Computed values

crystal	symmetry	system	method	remark	result
WSSe	R3m	2D slab, number of layers: 3	RPBE	-	hole mass (harmonic mean over directions) 0.938 m_e
Co	-	(111) film, about 8 Å thick, with Rh for the outermost Co	MS2	-	magnetic moment 1.4 μB per atom
ordered Ga0.4Al0.6P0.4As0.6	R3m	-	DFT (PBE)	-	computed band gap 1.3 eV
ordered PdGe0.5Si0.5	Pmc21	point defect Al_Si, substituted fraction x = 1/8	DFT (PBE)	-	density of states within about 0.4 eV of the Fermi level 0.280 states/eV per atom
Cd3SSeTe(010) surface	Cm	6.6 Å slab	DFT-LDA	-	computed smallest direct gap 1.460 eV
MoGeSi(110) surface	I4mm	4.6 Å slab	DFT (PBE)	-	surface energy 1.8 J/m²
Na3SbO4	P2/c	N substituting for O (5-fold site), 12.5% N	r2SCAN meta-GGA	doubtful	largest spin moment on one atom 0.596 μB
WGe2SiO8	Immm	point defect Va_O[0] (next to 2 Ge and 1 W), relative to the pure elements, supercell of 24 atoms	DFT (PBE)	-	formation energy 4.1 eV
TiMo3S8	P-6m2	point defect Mo_S[0] (site 2 of 4), 36-atom host supercell	rev-vdW-DF2	-	density of states within about 0.4 eV of the Fermi level 0.198 states/eV per atom
MgZnCdO3	Cm	-	DFT (PBEsol)	doubtful	mean electronic relative permittivity 5.266; long-wavelength refractive index (mean over directions) 2.295
TiVSi4	F222	-	PET-MAD-S 1.6 (machine-learned potential)	-	shear modulus (Hill average) 130.7 GPa; Young's modulus (Hill average) 304.9 GPa
CsCl-type LiHg	Pm-3m	-	DFT (PBEsol)	-	density of states within about 0.4 eV of the Fermi level 0.312 states/eV per atom